Q: What does PBEsol give for the coincidence interface of tetragonal WSi2(110) with Si-terminated 3C-SiC(111) (4:9 surface unit cells, twist angle 0.2°, in-plane strain in SiC of -1.7% and -2.5%) (remark: not checked against measurements; an idealized interface)?
A: The work of separation for cleavage within the WSi2, with its interfacial layer left attached is 4.35 J m-2.

Q: What does RPBE give for the coincidence interface of tetragonal WSi2(110) with Ta-terminated WC-type TaN(0001) (4:9 surface unit cells, twist angle 0.2°, in-plane strain in TaN of 3.1% and 2.3%) (remark: not checked against measurements; an idealized interface)?
A: The work of separation for cleavage within the WSi2, with its interfacial layer left attached is 3.51 J m-2.